DFT results

Crystal  System  Method  Remark  Result
gaseous TaFCl3  name: trichlorofluorotantalum  CCSD(T)//ωB97X-D3(BJ)  not checked against measurements  first vertical ionization energy 7.83 eV; adiabatic ionization energy (AIE) 7.22 eV; VEA 1.18 eV; adiabatic electron affinity 2.05 eV; negative-ion vertical detachment energy 2.90 eV
reaction cyclo[CH(SiH)CHCHCHCH]* → cyclo[CH(Si)CHCHCHCH]* + H* on Si-terminated ZrSi2(021) (axes c < a < b)  -  harmonic transition-state theory on r2SCAN+rVV10//rev-vdW-DF2  the same calculation in rev-vdW-DF2 missed its lab check on barriers; the barrier may be too low, as DFT didn't follow the whole path  log₁₀ of the forward rate constant k_f (s⁻¹) at 200 °C 10.1; log₁₀ of the forward rate constant k_f (s⁻¹) at 300 °C 11.0; log₁₀ of the forward rate constant k_f (s⁻¹) at 400 °C 11.6; 300 °C reverse rate constant per site at unit coverages, log10(k/s⁻¹) 5.1